First-principles data

- AgPt3AlGa in Pmc21: MS-B86bl (remark: doubtful: it includes the strain energy of another functional's geometry) energy of mixing from Ag4AlGa and Pt4AlGa in the Pmc21 structure -45.62 meV/atom